Simulation summary

crystal & symmetry & system & theory & remark & γ_surf [J m-2] \\
\hline
lutetium scandate(11-20) surface & P3m1 & 3.4 Å thin film & LDA & - & 1.56 \\
CdZnO2 & P3m1 & (11-20) surface, 5.1 Å film & r²SCAN & - & 0.91 \\
RuCoSi₂(110) surface & P4/mmm & 4.1 Å thin film & GGA-PBEsol & - & 1.68 \\
BaMgGe(100) surface & P4/nmm & 6.9 Å thin film & GGA-PBEsol & - & 0.86 \\
Ag₂PdO₂(100) surface & Immm & 10.7 Å thin film & r²SCAN & - & 1.41 \\
PdNiSi₂(010) surface & Pmc2₁ & 17.8 Å thin film & GGA-PBE & - & 1.70 \\
TaMoN₂(11-20) surface & P3m1 & 7.7 Å thin film & GGA-PBEsol & - & 1.40 \\
FeSi-type rhodium germanide(001) surface & - & 9.7 Å thin film & GGA-PBEsol & - & 1.36 \\
TaNi2 & I4/mmm & (110) surface, 11.2 Å film & GGA-PBEsol & doubtful: it includes the strain energy of another functional's geometry & 2.40 \\
ordered YSc₀.₅In₀.₅N₂(11-20) surface & R-3m & 6.7 Å thin film & GGA-PBE & doubtful: it includes the strain energy of another functional's geometry & 1.83 \\
Fe3Si & Fm-3m & (110) surface, 5.9 Å film & GGA-PBEsol & doubtful: it includes the strain energy of another functional's geometry & 2.62 \\
WC-type molybdenum mononitride(11-20) surface & - & 8.5 Å thin film & LDA & doubtful: it includes the strain energy of another functional's geometry & 2.45 \\